Simulation summary

When Ba2AgSbO6 (#87) (-1.2% uniaxial strain along [001]) is calculated with AM05, the calculated lowest direct band-gap energy E_dir is 0.957 eV.
When LaNiAs2 (#129) is calculated with MACE-MPA-0 (machine-learned potential), the E_form is -0.93 eV/atom.